crystal & space group & functional & result \\
\hline
Mg2PbSeS2 & C2/m & PBEsol & directional harmonic mean hole mass ⟨1/mh*⟩⁻¹ 0.374 mₑ; modulus of rigidity (Hill average) 37.10 GPa; Hill-averaged Young's modulus 93.80 GPa; Γ-point frequency of the computational cell's topmost phonon branch 325.2 cm-1; mixing energy relative to Mg2PbS3 and Mg2PbSe3 in the P-3m1 structure 5.609 meV per atom; Poisson's ratio (Voigt–Reuss–Hill average) 0.264 \\
Rh2Cl2IBr3 & P1 & r²SCAN+D3(BJ) & directional harmonic mean hole mass ⟨1/mh*⟩⁻¹ 2.507 mₑ; Γ-point frequency of the computational cell's topmost phonon branch 297.8 cm-1; mixing energy relative to RhClI2 and RhClBr2 in the C2/m structure 3.002 meV per atom \\